## titanium tungsten carbide (Ti3WC4) (I4/mmm)
r²SCAN results
worst-axis ρ0λ: 17.5 ×10⁻¹⁶ Ω m²